Computed values

When interstitial As (As_i) in m-HfO2 (defects of charge +3 at 1×10²⁰ cm⁻³, no scattering by free electrons or holes, mean over crystal directions) is calculated with r²SCAN + T-matrix and Boltzmann transport (remark: this method missed its lab check on dopants that give free carriers; the defect's scattering is probably a little low; the host's anharmonic force constants fit less well than usual), the 200 K lattice thermal conductivity is 13.5 W/m·K, the 400 K lattice thermal conductivity is 7.56 W/m·K and the 600 K lattice thermal conductivity is 5.46 W/m·K.
We ran HSE06 (partly with r²SCAN force constants) + T-matrix and Boltzmann transport on Ru substituting for Si (RuSi) in 4H-SiC (P63mc) (4H phase, 1×10²⁰ cm⁻³ defects on Si h sites, charge state +1, 1 unpaired spin each, without free-carrier scattering, orientationally averaged) (remark: the same calculation in r2SCAN missed its lab check on dopants that give free carriers; the defect's scattering is probably a little low; leaves out scattering by the defect's spin or reorientation; rough, as its electronic state depends on the k-points; the force constants are rough) and found that its 200 K lattice thermal conductivity is 269 W/m·K, its 400 K lattice thermal conductivity is 132 W/m·K and its 600 K lattice thermal conductivity is 92.0 W/m·K.
We ran HSE06 (partly with r²SCAN force constants) + T-matrix and Boltzmann transport on As substituting for Mg (AsMg) in cubic MgO (Fm-3m) (uncharged, spin moment 1 μB per defect, 1e20 defects per cm³) (remark: the same calculation in r2SCAN missed its lab check; leaves out scattering by the defect's spin or reorientation) and found that its 200 K lattice thermal conductivity is 52.3 W/m·K, its 400 K lattice thermal conductivity is 29.4 W/m·K and its 600 K lattice thermal conductivity is 19.9 W/m·K.
We ran PBEsol (partly with r²SCAN force constants) + T-matrix and Boltzmann transport on interstitial Na (Na_i) in beta-Si3N4 (defects of charge +1 at 1×10²⁰ cm⁻³, no scattering by free electrons or holes, mean over crystal directions) (remark: the same calculation in r2SCAN missed its lab check on dopants that give free carriers; the defect's scattering is probably a little low; this method makes the pure crystal's conductivity far too high; rough, as an atom is too loosely held to be harmonic) and found that its 200 K lattice thermal conductivity is 188 W/m·K, its 400 K lattice thermal conductivity is 89.0 W/m·K and its 600 K lattice thermal conductivity is 57.3 W/m·K.
We ran PBEsol (partly with r²SCAN force constants) + T-matrix and Boltzmann transport on Er substituting for Ga (ErGa) in zinc-blende GaSb (neutral, off-site Er, vacancy–interstitial-like, defect concentration 1×10²⁰ cm⁻³) (remark: the same calculation in r2SCAN missed its lab check; from a small supercell, whose images affect the defect strongly; the host's gap nearly or wholly closes in this functional) and found that its 200 K lattice thermal conductivity is 12.7 W/m·K, its 400 K lattice thermal conductivity is 7.67 W/m·K and its 600 K lattice thermal conductivity is 5.58 W/m·K.
When interstitial Fe (Fe_i) in cubic AlSb (F-43m) (1 × 10^20 defects per cm^3, each with charge +1 and 3 unpaired electrons, no phonon scattering by free carriers) is calculated with PBEsol (partly with r²SCAN force constants) + T-matrix and Boltzmann transport (remark: the same calculation in r2SCAN missed its lab check on dopants that give free carriers; the defect's scattering is probably a little low; leaves out scattering by the defect's spin or reorientation; sensitive to a small gap between the defect's levels), the 200 K lattice thermal conductivity is 31.6 W/m·K, the 400 K lattice thermal conductivity is 17.5 W/m·K and the 600 K lattice thermal conductivity is 12.0 W/m·K.
We ran r²SCAN + T-matrix and Boltzmann transport on Ag substituting for Ga (AgGa) in rhombohedral GaInZnO4 (R3m) (1 × 10²⁰ neutral defects per cm³, ordered configuration, averaged over crystal directions) (remark: this method missed its lab check; the real, disordered material conducts heat much less well) and found that its 200 K lattice thermal conductivity is 30.5 W/m·K, its 400 K lattice thermal conductivity is 14.0 W/m·K and its 600 K lattice thermal conductivity is 9.16 W/m·K.
We ran PBEsol (partly with r²SCAN force constants) + T-matrix and Boltzmann transport on Ir on Ge's site in diamond-cubic Ge (Fd-3m) (neutral, 1 unpaired electron, 1e20 defects/cm³) (remark: the same calculation in r2SCAN missed its lab check; leaves out scattering by the defect's spin or reorientation; from a small supercell, whose images affect the defect strongly; the host's gap nearly or wholly closes in this functional; sensitive to a small gap between the defect's levels) and found that its 200 K lattice thermal conductivity is 35.3 W/m·K, its 400 K lattice thermal conductivity is 20.6 W/m·K and its 600 K lattice thermal conductivity is 14.5 W/m·K.
When Co substituting for In (CoIn) in zinc-blende InAs (F-43m) (1 × 10^20 defects per cm^3, each with charge -1 and 3 unpaired electrons, no phonon scattering by free carriers) is calculated with HSE06 (partly with r²SCAN force constants) + T-matrix and Boltzmann transport (remark: the same calculation in r2SCAN missed its lab check on dopants that give free carriers; the defect's scattering is probably a little low; leaves out scattering by the defect's spin or reorientation), the 200 K lattice thermal conductivity is 32.2 W/m·K, the 400 K lattice thermal conductivity is 16.0 W/m·K and the 600 K lattice thermal conductivity is 10.2 W/m·K.
When P substituting for Be (PBe) in wurtzite BeO (defects of charge +1 at 1×10²⁰ cm⁻³, no scattering by free electrons or holes, mean over crystal directions) is calculated with r²SCAN + T-matrix and Boltzmann transport (remark: this method missed its lab check on dopants that give free carriers; the defect's scattering is probably a little low), the 200 K lattice thermal conductivity is 129 W/m·K, the 400 K lattice thermal conductivity is 101 W/m·K and the 600 K lattice thermal conductivity is 77.9 W/m·K.
We ran HSE06 (partly with r²SCAN force constants) + T-matrix and Boltzmann transport on interstitial Ru (Ru_i) in wurtzite AlN (defects of charge +2 at 1×10²⁰ cm⁻³, no scattering by free electrons or holes, mean over crystal directions) (remark: the same calculation in r2SCAN missed its lab check on dopants that give free carriers; the defect's scattering is probably a little low) and found that its 200 K lattice thermal conductivity is 160 W/m·K, its 400 K lattice thermal conductivity is 95.6 W/m·K and its 600 K lattice thermal conductivity is 71.3 W/m·K.
We ran PBEsol (partly with r²SCAN force constants) + T-matrix and Boltzmann transport on interstitial Cr (Cr_i) in cubic BN (F-43m) (neutral defects at 1e20 cm⁻³) (remark: the same calculation in r2SCAN missed its lab check; may not be converged in the phonon mesh; from a small supercell, whose images affect the defect strongly; rough, as a distortion around the defect is nearly unstable) and found that its 200 K lattice thermal conductivity is 192 W/m·K, its 400 K lattice thermal conductivity is 178 W/m·K and its 600 K lattice thermal conductivity is 172 W/m·K.
When the oxygen monovacancy (V_O) in baddeleyite (ZrO2) (orientation average for 1×10²⁰ neutral defects per cm³ on 3-coordinated O sites) is calculated with PBEsol (partly with r²SCAN force constants) + T-matrix and Boltzmann transport (remark: the same calculation in r2SCAN missed its lab check; the change in the bonds probably reaches beyond the atoms calculated; the host's anharmonic force constants fit less well than usual; a lower structure may have been missed; this charge state may not be the stable one), the 200 K lattice thermal conductivity is 14.6 W/m·K, the 400 K lattice thermal conductivity is 7.32 W/m·K and the 600 K lattice thermal conductivity is 5.13 W/m·K.
We ran HSE06 (partly with r²SCAN force constants) + T-matrix and Boltzmann transport on interstitial Fe (Fe_i) in tetragonal rutile SnO2 (q = +2, S = 4/2, n_def = 1×10²⁰ cm⁻³, without phonon–carrier scattering, orientational average) (remark: the same calculation in r2SCAN missed its lab check on dopants that give free carriers; the defect's scattering is probably a little low; leaves out scattering by the defect's spin or reorientation) and found that its 200 K lattice thermal conductivity is 45.7 W/m·K, its 400 K lattice thermal conductivity is 24.4 W/m·K and its 600 K lattice thermal conductivity is 16.9 W/m·K.
We ran r²SCAN + T-matrix and Boltzmann transport on interstitial C (C_i) in zinc-blende InP (+2 charge state, 1 × 10²⁰ defects per cm³, excluding phonon scattering by free carriers) (remark: this method missed its lab check on dopants that give free carriers; the defect's scattering is probably a little low) and found that its 200 K lattice thermal conductivity is 19.3 W/m·K, its 400 K lattice thermal conductivity is 12.0 W/m·K and its 600 K lattice thermal conductivity is 8.84 W/m·K.
We ran r²SCAN + T-matrix and Boltzmann transport on interstitial As in zinc-blende BP (F-43m) (charge +1, no free-carrier scattering, 1e20 defects/cm³) (remark: this method missed its lab check on dopants that give free carriers) and found that its 200 K lattice thermal conductivity is 161 W/m·K, its 400 K lattice thermal conductivity is 89.1 W/m·K and its 600 K lattice thermal conductivity is 67.3 W/m·K.
When Si substituting for In (SiIn) in wurtzite InN (defects of charge +1 at 1×10²⁰ cm⁻³, no scattering by free electrons or holes, mean over crystal directions) is calculated with PBEsol (partly with r²SCAN force constants) + T-matrix and Boltzmann transport (remark: the same calculation in r2SCAN missed its lab check on dopants that give free carriers; the defect's scattering is probably a little low; the host's gap nearly or wholly closes in this functional), the 200 K lattice thermal conductivity is 85.0 W/m·K, the 400 K lattice thermal conductivity is 44.9 W/m·K and the 600 K lattice thermal conductivity is 30.8 W/m·K.